Computed values

compound, symmetry, system, theory, remark, result
Zr, #194, "H interstitial at a prismatic ⟨a⟩ edge dislocation, b = 1/3⟨11-20⟩, line direction [0001], slip plane (11̄00), one defect per 10.2 Å of dislocation line", r²SCAN on PBEsol geometries, this method missed its lab check in other metals, binding energy to the dislocation (positive if they attract) 0.20 eV
reaction Rh(acac)(cod)* → Rh(cyclo[CH2CH2CHCHCH2CHCHCH])(acac)* + H* on Rh(111) precovered with 7.6 O per nm², -, "1.57 nm² cell, acac: acetylacetonate, cod: 1,5-cyclooctadiene", r²SCAN+rVV10//rev-vdW-DF2, "the same calculation in rev-vdW-DF2 missed its lab check on clean surfaces' barriers; the layer rearranges into a higher form than its reference, and a lower one may exist; the layer has a lower arrangement that the search missed; the search may have missed a lower arrangement of the layer; the slab's lower magnetic state isn't used", activation barrier from the adsorbed reactant 1.69 eV
amorphous InGaZnO4 (cooled at 3 K/ps), -, "O atom (bonded to 1 In, 1 Ga and 1 Zn; to 1 In, 1 Ga and 2 Zn without the defect; 1.95 Å from the defect) at interstitial H (charge +1; as a hydroxyl; nearest metals Ga at 2.4 Å, Zn at 2.5 Å, In at 2.9 Å, Zn at 3.0 Å and Ga at 3.3 Å)", r2SCAN meta-GGA, "not checked against measurements; a learned potential made the glass; without the cell's charged background, about 0.2 eV higher per unit of positive charge; with the core hole its sign may differ", initial-state O 1s binding-energy shift (relative to its element's mean in the defect-free film) -0.38 eV; initial-state O 1s binding-energy shift (relative to the same atom without the defect) -0.11 eV
hexagonal La2O3, P-3m1, "Zn on La's site, charge +2, spin 3/2, about C3v symmetry, nucleus: La with 7 O at 2.30 to 2.70 Å, 2.7 Å from the atom with the most spin, mean of 3 alike", PBEsol on HSE06 geometries, "a lower, rearranged state exists; the ground state is unsure; the isotropic part lacks core polarization", isotropic ¹³⁹La hyperfine coupling a -8.93 MHz; axial ¹³⁹La hyperfine coupling b (A∥ = a + 2b) 8.22 MHz
alpha-quartz GeO₂, -, "H interstitial defect, total magnetization (μB): 0 for q = +1, 1 for q = 0", HSE06 hybrid DFT, "one charge is never the lowest (negative U); the carrier changes its orbital on the way; from an extrapolated curve; such barriers missed their lab check, and real ones can be far lower", classical capture barrier from the configuration-coordinate curves (electron capture at charge +1) 0.40 eV; Marcus capture barrier (electron capture at charge +1) 0.39 eV; Marcus capture barrier (hole capture at charge 0) 0.94 eV
gaseous MoCpF, -, name: (cyclopentadienyl)fluoromolybdenum, G0W0@ωB97X-D3(BJ)//ωB97X-D3(BJ), not checked against measurements, "binding energy of occupied level 19 (counted from the highest, with levels of like energy grouped) 34.3 eV"
wurtzite GaN, P63mc, "Sn on Ga's site next to interstitial F, charge +1, spin 1/2, about C1 symmetry, nucleus: N with 3 Ga at 1.89 to 1.95 Å and 1 F at 2.16 Å, with the most spin", r²SCAN on HSE06 geometries, in a test radical the isotropic part was over 25% off the all-electron value, isotropic ¹⁴N hyperfine coupling a 58.2 MHz; axial ¹⁴N hyperfine coupling b (A∥ = a + 2b) 38.8 MHz
beta-Ga₂O₃, -, "Al substituting for Ga complexed with Zn substituting for Ga, charge 0, spin 1/2, on the Ga site with 4 O at a mean 1.84 Å and the Ga site with 6 O at a mean 2.00 Å, about C1 symmetry, nucleus: Ga with 6 O at 1.93 to 2.09 Å, 3.43 Å from the atom with the most spin", PBEsol on HSE06 geometries, -, quadrupole coupling eQVzz/h of ⁶⁹Ga -13.1 MHz; net spin on the atom (in its Voronoi cell) -0.002 electrons
bilayer of MoSiGeN4 (N-Si-N-Mo-N-Ge-N from the bottom) on WSi2N4 in AbBcBbA CaAbAaC stacking, -, "site order bottom to top, uppercase = anion, coherently strained layers", rev-vdW-DF2, not checked against measurements, energy relative to AbBcBbA BcCaCcB stacking 0.10 meV per unit cell; interlayer spacing between the facing atomic planes 2.996 Å; electrostatic potential step (vacuum above minus below) -719.7 mV; interlayer shear mode of rigid layers 15.8 cm-1; interlayer breathing mode of rigid layers 28.4 cm-1
Mo₃Si, #223, "freestanding [100]-oriented nanowire, 0.96 nm in diameter,, 24 atoms per unit cell, composition Mo₁₈Si₆", RPBE on rescaled r²SCAN geometries, -, density of states at the Fermi level 0.788 states/(eV atom)
pristine Mo(110) slab, -, "band of the C-H stretch of CH3 bonded to N (the higher in wavenumber of 2 such; 2 modes per cell) at the reacting site before the step NMe2* → MeN=CH2* + H* (earlier: NMe2 is adsorbed alone), 1.1 nm² per periodic cell", rev-vdW-DF2, such values missed their lab check in r2SCAN+rVV10, harmonic wavenumber (intensity-weighted mean) 2897 cm-1
hydroxylated (1̄11) surface of monoclinic ZrO₂ with 4.5 bridging OH groups per nm², -, "Zr atom (bonded to 3 N and 2 C, and to 2 O of the surface) of intact adsorbed ZrCp(NMe2)3, coverage = 0.75/nm2", HSE06 ΔSCF on r²SCAN+rVV10 geometries, "not checked against measurements; partly dissociated, with a bond stretched by over 18%; a bond of the surface opens; less sure for a transition metal in a compound", core-level Zr 3d5/2 binding-energy shift (relative to Zr bonded to 3 N and 5 C in gaseous ZrCp(NMe2)3) 0.33 eV
"Zn_2 on the (101) face of α-cristobalite SiO₂, single silanol number 4.9 OH/nm²", -, "lowest-lying isomer found, unreacted with the support", HSE06+D3(BJ)//r²SCAN+rVV10, the same calculation in r2SCAN+rVV10 missed its lab check, binding energy per atom against isolated adatoms (positive if bound) 0.03 eV; energy to detach one atom as an isolated adatom 0.07 eV; binding energy per atom against free atoms (positive if bound) 0.32 eV
a-GaZnO (Ga:Zn = 5:1), -, "Ga atom (bonded to 4 O; 3.75 Å from the defect) at an O vacancy holding two H (charge 0; as two H on metals; the missing O was bonded to 3 Ga; nearest metals Ga at 1.8 Å, Ga at 2.1 Å, Ga at 2.2 Å, Ga at 3.1 Å and Zn at 3.4 Å)", LAK on r²SCAN geometries, such values missed their lab check; a learned potential made the glass, quadrupole coupling C_Q of ⁷¹Ga -16.3 MHz
"reactant-side complex (gas-phase protolysis, MoO(NH₂)₂Cl₂ + NH₃ → MoO(NH₂)₃Cl + HCl)", -, spin singlet, ωB97X-D3(BJ), -, entropy at 298 K and 1 bar relative to the separated reactants -138.4 J/(mol K); total Hirshfeld charge on the first reactant's atoms -0.22 e
adsorbed-state conversion of Hf(NH)F₃ into Hf(HF)NF₂ on (100)-oriented HfN with hafnium/nitrogen surface termination, -, -, harmonic transition-state theory on r²SCAN+rVV10//rev-vdW-DF2, "the same calculation in rev-vdW-DF2 missed its lab check on barriers; probably too high; no saddle, and the path may rise further", log10 of the forward rate constant in s⁻¹ (200 °C) -20.2; log10 of the forward rate constant in s⁻¹ (300 °C) -14.2; log10 of the forward rate constant in s⁻¹ (400 °C) -10.0